{"formula": "4Hb-tantalum(IV) selenide", "case": "2D slab, thickness of 4 layers", "xc": "rev-vdW-DF2", "remark": "doubtful: differences from other cells or methods may come from unequal k-meshes, smearings or other settings", "energy of cleavage [J m⁻²]": 0.40}
{"formula": "(111) antifluorite dicalcium silicide surface", "case": "4.1 Å slab", "xc": "HSE06@PBE", "E_vac − E_VBM [eV]": 2.93}
{"formula": "(110) B2 iron monoaluminide surface", "case": "6.0 Å slab", "xc": "GGA-PBEsol", "surface energy σ [J m⁻²]": 2.34}
{"formula": "Mg2SnSiO6", "sg": "R3", "case": "Ga substituting for Sn, 1 in 4", "xc": "GGA-PBE", "net magnetic moment of the simulation cell (spin only) [μB]": 1, "maximum local spin moment [μB]": 0.083}
{"formula": "triclinic Al2 Ga1 P3", "sg": "No. 1", "case": "tin atom occupying an aluminum lattice site (Sn_{Al}) (site 2 of 4), 1/8 substitution", "xc": "GGA-PBE", "substitution energy E_sub [eV]": 1.99}
{"formula": "(010) orthorhombic Ni1 Pt1 Si2 surface", "sg": "No. 26", "case": "5.9 Å slab", "xc": "r²SCAN", "surface energy σ [J m⁻²]": 2.16}
{"formula": "triclinic ordered Ta0.5Nb0.5WS4", "sg": "No. 1", "xc": "optB88-vdW", "ΔEf [eV atom⁻¹]": -1.20}
{"formula": "orthorhombic Ge1 O6 Si2", "sg": "No. 21", "xc": "LDA", "remark": "doubtful: it includes the strain energy of another functional's geometry", "excess enthalpy over a mechanical mixture of P6422 SiO2 and P6422 GeO2 [meV atom⁻¹]": 5.781}
{"formula": "tetragonal CrNbO4 (chromium orthoniobate)", "sg": "No. 109", "case": "(110) slab, 7.0 Å slab", "xc": "GGA-PBE", "maximum local spin moment [μB]": 2.280}
{"formula": "tetragonal ZrS (zirconium monosulfide)", "sg": "No. 129", "case": "(001) slab, 21.4 Å slab", "xc": "GGA-PBEsol", "electron work function [eV]": 3.45}
{"formula": "(001) monoclinic Ni2 Pt1 surface", "sg": "No. 10", "case": "18.8 Å slab", "xc": "GGA-PBEsol", "electronic DOS in a window of about ±0.2 eV centered on the Fermi energy [states/eV per atom]": 1.639, "spin polarisation of the electronic states near the Fermi level [%]": -62.73, "maximum local spin moment [μB]": 0.801}
{"formula": "Si2CGe", "sg": "R3m", "case": "(11-20) surface, 5.0 Å film", "xc": "revPBE", "remark": "doubtful: it includes the strain energy of another functional's geometry", "surface energy σ [J m⁻²]": 0.47}
{"formula": "Ag", "sg": "Fm-3m", "case": "(111) surface, 12.0 Å film", "xc": "WC", "electronic DOS in a window of about ±0.2 eV centered on the Fermi energy [states/eV per atom]": 0.291}
{"formula": "MgO (magnesium monoxide)", "case": "(110) slab, 11.9 Å slab", "xc": "HSE06@PBE", "theoretical band-gap energy [eV]": 3.72, "expt.": "bulk MgO (Fm-3m): band gap = 7.7 eV (approximate)"}
{"formula": "rhombohedral NaYS2 (sodium yttrium sulfide)", "sg": "No. 166", "case": "(11-20) slab, 8.0 Å slab", "xc": "GGA-PBE", "theoretical minimum direct band gap [eV]": 2.481}
{"formula": "WSi3C4", "sg": "P3m1", "case": "(11-20) surface, 4.7 Å film", "xc": "GGA-PBE", "electron work function [eV]": 4.77}
{"formula": "tetragonal Cu1 O2 Sn1", "sg": "No. 99", "case": "2D slab, thickness of 3 layers", "xc": "PBE+D3(BJ)", "average nearest-neighbour interatomic distance [angstrom]": 2.028, "thickness d from the bottommost to the topmost atom [angstrom]": 10.03, "mean interlayer distance [angstrom]": 4.242}
{"formula": "(100) orthorhombic Bi1 Li1 Se1 Te1 surface", "sg": "No. 31", "case": "6.7 Å slab", "xc": "LDA", "theoretical band-gap energy [eV]": 0.61}
{"formula": "trigonal ordered W0.5Mo0.5S0.5Te1.5", "sg": "No. 156", "case": "neutral tungsten on the tellurium site (W_{Te}) (site 2 of 3), 24-site supercell, all Δμ = 0 relative to the elemental phases", "xc": "GGA-PBE", "remark": "doubtful: it includes the strain energy of another functional's geometry", "defect formation enthalpy ΔHf [eV]": 4.78}
{"formula": "(11-20) hexagonal Al1 C2 Nb4 Ti1 surface", "sg": "No. 187", "case": "7.7 Å slab", "xc": "vdW-DF-cx", "electronic DOS in a window of about ±0.2 eV centered on the Fermi energy [states/eV per atom]": 0.757}
{"formula": "Ge (germanium)", "case": "substitutional aluminum atom (Al_{Ge}), 1/32 substitution", "xc": "GGA-PBE", "length of lattice vector a [angstrom]": 5.762, "mean distance between the dopant and its 4 nearest neighbours [angstrom]": 2.486, "atomic volume change ΔΩ/Ω0 [%]": 0.129}
{"formula": "Pb3S2Se", "sg": "P-3m1", "xc": "MACE-MPA-0 (machine-learned potential)", "G_VRH [GPa]": 23.51, "aggregate Young's modulus Y (VRH) [GPa]": 60.52, "second-order elastic constant C11 [GPa]": 76.81, "second-order elastic constant C12 [GPa]": 27.73, "second-order elastic constant C13 [GPa]": 37.38, "second-order elastic constant C33 [GPa]": 68.32}
{"formula": "(010) orthorhombic O4 Sn1 Ti1 surface", "sg": "No. 65", "case": "13.3 Å slab", "xc": "r²SCAN", "E_vac − E_VBM [eV]": 7.68}
{"formula": "(001) tetragonal Pd4 Se1 surface", "sg": "No. 114", "case": "5.6 Å slab", "xc": "GGA-PBEsol", "electron work function [eV]": 4.96}